crystal  system  theory  remark  net Bader charge of that oxygen atom [e]
O interstitial in an amorphous In-Ga mixed oxide (In:Ga = 1:1 by moles of metal)  charge state -1, O–Ga bond length 2.00 Å, O–In bond lengths 2.19 and 2.19 Å  DFT-r2SCAN  a learned potential made the glass  -0.95